Crystal  Functional  Remark  Valence offset (film less substrate) [eV]  Conduction offset (film less substrate) [eV]
Bi2Se3(0001)/MgI2(0001) interface  r2SCAN+rVV10 with HSE06 band edges  -  0.938  -2.98
Ag3AsS4(010)/CaF2(111) interface  r2SCAN+rVV10 with HSE06 band edges  -  3.93  -3.97
MgSe(100)/P(010) interface  r2SCAN+rVV10 with HSE06 band edges  -  -0.949  1.20
CaO2(001)/monoclinic ZrO2(11-1) interface  r2SCAN+rVV10 with HSE06 band edges  -  0.589  0.497
ZnAl2Te4(100)/CuInSe2(110) interface  r2SCAN+rVV10 with HSE06 band edges  -  -1.05  0.405
RbLuS2(0001)/SrTiO3(100) interface  r2SCAN+rVV10 with HSE06 band edges  -  2.85  2.75
P63/mmc SrCuAs(10-12) on P63/mmc WSe2(0001), fit 2  r2SCAN+rVV10 with HSE06 band edges  -  1.25  0.357
NdBO3(101)/ZnO(10-10) interface  r2SCAN+rVV10 with HSE06 band edges  4f levels left out  -0.150  3.75
cubic CdSe(100)/hexagonal MoTe2(0001) interface, coincidence cell 2  r2SCAN+rVV10 with HSE06 band edges  -  -0.180  0.00172
GaSe(0001) [P6_3/mmc]/MgGeN2(100) interface  r2SCAN+rVV10 with HSE06 band edges  -  0.913  -1.46
SrBi2O4(100)/tetragonal HfO2(001) interface, coincidence cell 2  r2SCAN+rVV10 with HSE06 band edges  -  1.21  -1.56
Immm Sr2PdO3(001) on R-3c Al2O3(0001)  r2SCAN+rVV10 with HSE06 band edges  -  1.04  -5.12